Calculated properties

According to DFT (r2SCAN), an O atom (bonded to 1 In and 2 Ga; 2.78 Å from the defect) at interstitial H (charge -1; as a hydroxyl; nearest metals Zn at 2.3 Å, In at 2.6 Å, In at 2.7 Å, In at 2.8 Å and Ga at 2.9 Å) in reduced-density amorphous InGaZnO4 (ρ = 4.75 g cm⁻³) (remark: not checked against measurements; a learned potential made the glass; metals trap two of the electrons, and in HSE06 such forms are almost never as stable as charge +1; includes a lasting rearrangement of the glass; without the cell's charged background, about 0.2 eV higher per unit of positive charge; with the core hole its sign may differ) has an initial-state O 1s binding-energy shift (relative to its element's mean in the defect-free film) of 0.38 eV and an initial-state O 1s binding-energy shift (relative to the same atom without the defect) of -0.11 eV.